DFT results

* ordered Cd₀.₅Zn₀.₅Se (010) surface (space group Pmc2₁), 7.2 Å thick layer: LDA surface energy 0.42 J/m²
* Nb6CN2 (space group P-3m1), neutral C vacancy, 36-atom cell: PBE density of states within about 0.4 eV of the Fermi level 0.523 states/eV per atom